Task: estimate the r²SCAN with spin–orbit coupling result for AlB2-type zirconium diboride (r2SCAN structure).
Answer: ballistic conductance per unit area across the (0001) plane 0.305 ×10¹⁵ S/m², ballistic conductance per unit area across the (10-10) plane 0.329 ×10¹⁵ S/m², ballistic conductance per unit area across the (11-20) plane 0.330 ×10¹⁵ S/m² and ballistic conductance per unit area across the (10-11) plane 0.328 ×10¹⁵ S/m²

Task: estimate the r²SCAN-D4//ωB97X-D3(BJ) result for the gas-phase dissociative electron attachment e⁻ + InH2(NMe2) → InH2 + NMe2⁻ (remark: not checked against measurements).
Answer: 0 K thermochemical limit for the reaction 2.06 eV

Q: What does r²SCAN ΔSCF on HSE06 geometries give for an In atom (bonded to 6 O at 2.14 to 2.38 Å; 4.6 Å into the amorphous InGaZn4O7 from the interface) in a stack of amorphous InGaZn4O7 with an amorphous HfO2 overlayer (remark: atoms' shifts narrowly missed their lab check; one small model of the interface)?
A: The In 3d binding energy shift relative to the average inside the amorphous InGaZn4O7 is 0.05 eV.

Q: What does ωB97M-V//PBE0-D3(BJ) give for gaseous Mo(PF3)4?
A: The multiplicity (2S + 1) of the ground state is 1.

Q: What does scalar-relativistic r²SCAN give for an isolated pair of neutral Al and P atoms (lowest electronic state found, the interaction energy over the bare nuclei's repulsion) (remark: not checked against measurements)?
A: The interatomic screening function at 0.9 Å separation is 0.0243, the interatomic screening function at 1 Å separation is 0.0183, the interatomic screening function at 1.1 Å separation is 0.0138, the interatomic screening function at 1.2 Å separation is 0.0102, the interatomic screening function at 1.3 Å separation is 0.00730 and the interatomic screening function at 1.4 Å separation is 0.00487.

Q: What does r²SCAN with half a core hole give for an O atom (neighbours Ga at 1.84 Å (which has 4 O), Zn at 1.89 Å (3 O), In at 2.09 Å (4 O); 2.82 Å from the defect) at an O vacancy (charge +2; the missing O was bonded to 1 In, 1 Ga and 1 Zn; nearest metals In at 2.3 Å, Zn at 2.4 Å, Ga at 2.7 Å, Zn at 2.9 Å and Zn at 3.5 Å) in amorphous InGaZnO4 of low density (4.75 g/cm³) (1 eV broadening, energy scale calibrated to ZnO's measured peak) (remark: such values missed their lab check; a learned potential made the glass; includes a lasting rearrangement of the glass)?
A: The E_onset (O K-edge, σ = 0.25 Mb) is 532.08 eV, the O K-edge absorption centroid position in the 528–548 eV window is 538.93 eV, the E_peak (O K-edge XAS, peak 1 of 5) is 533.6 eV, the O K-edge photoabsorption peak location (no. 2 of 5) is 535.6 eV, the position of the 3rd of 5 oxygen K-edge X-ray absorption peaks is 537.2 eV and the energy of the 4th of 5 peaks in the oxygen K-edge X-ray absorption spectrum is 540.9 eV.

Q: What does r2SCAN give for O vacancy in amorphous In–Ga–Zn–O with a cation ratio In:Ga:Zn of 2:3:1 (mean over O sites bonded to 2 In + 2 Ga) (remark: a learned potential made the glass; not checked against measurements)?
A: The relative site energy versus the average O site (q = +2) is 0.05 eV.

Task: estimate the r²SCAN+rVV10 on rescaled rev-vdW-DF2 geometries result for Si in place of one Ru atom 2.2 Å below the Ru/Si-terminated CsCl-type RuSi(110) surface (remark: the same calculation in rev-vdW-DF2 missed its lab check on pure metals; metastable, as a structure with a displaced host atom lies lower).
Answer: E_f(Si_Ru) with respect to solid Si and Ru 2.86 eV and E_segr from a like site at 4.2 Å depth to this site (negative if exothermic) -0.98 eV

Q: What does HSE06 give for F on O's site in HfSiO4 in I41/amd (charge 0, spin 1/2, about Cs symmetry, nucleus: O with 1 Si at 1.64 Å and 2 Hf at 2.10 to 2.29 Å, 2.85 Å from the atom with the most spin, mean of 2 alike) (remark: this charge is never the stable one; the sign means little, as η is near 1)?
A: The ¹⁷O C_Q is -2.75 MHz and the asymmetry parameter η is 0.93.

Q: What does PBEsol on HSE06 geometries give for tantalum at an interstitial site (Ta(i)) in silicon (charge +2, spin 3/2, about Td symmetry, nucleus: Si with 4 Si at 2.35 to 2.36 Å, 6.1 Å from the atom with the most spin, mean of 24 alike) (remark: sensitive to the k-mesh)?
A: The ∫(ρ↑ − ρ↓) dV over the atom's Voronoi cell is 0.013 electrons.

Q: What does HSE06 on r²SCAN geometries give for an O atom (bonded to 3 Ga at 1.83 to 1.99 Å) (the 2nd highest in coupling of 3 such) in amorphous Ga2O3 (defect-free, quenched sample 2) (remark: such values missed their lab check; a learned potential made the glass)?
A: The C_Q (e²qQ/h) of ¹⁷O is 5.76 MHz.

Task: estimate the LDA result for 2L α-In2Se3 (AbBcA/BaCcB, tetrahedral sides outward) (sites lettered from the bottom, anions in capitals, in an applied vertical field D/ε0, positive upward, atoms held fixed, steps are vacuum above minus below, without the applied field's own drop) (remark: not checked against measurements).
Answer: electrostatic potential step Δφ at -2 V/nm -3396.6 mV, electrostatic potential step Δφ at -1 V/nm -1677.6 mV, electrostatic potential step Δφ at -0.4 V/nm -646.5 mV, electrostatic potential step Δφ at 0 V/nm 40.9 mV, electrostatic potential step Δφ at 0.4 V/nm 728.2 mV and electrostatic potential step Δφ at 1 V/nm 1759.2 mV